Calculated properties

r2SCAN ΔSCF run on rhombohedral lanthanum aluminate, Sb at the Al position (Sb_Al), charge 0, atom: Sb with 6 O at 2.08 to 2.18 Å, part of the defect (remark: such values missed their lab check, which had only other elements) finished: Sb 3d BE shift referenced to the antimony-on-aluminum defect with charge +2 = -1.90 eV, initial-state component of the Sb 3d XPS chemical shift, referenced to antimony substituting for aluminum in the +2 charge state = -1.73 eV, final-state contribution to the Sb 3d core-level shift relative to Sb on the Al site in charge state +2 = -0.17 eV
HSE06 ΔSCF on r2SCAN geometries run on Ge (germanium), Sb–As defect pair (Sb_Ge–As_Ge), at the measured lattice, charge 0, atom: Sb with 3 Ge at 2.62 to 2.63 Å, part of the defect (remark: such values missed their lab check, which had only other elements; one k-point can split like atoms by about 0.3 eV) finished: Sb 3d BE shift referenced to the antimony-on-germanium defect with charge +1 = -0.93 eV